First-principles data

LaC8 (P6/mmm) | PBEsol | calculated energy band gap: 0.00 eV
InAl2NP2 (I-4m2), (100) face, 3.7 Å slab | r2SCAN | CBM depth below vacuum: 3.60 eV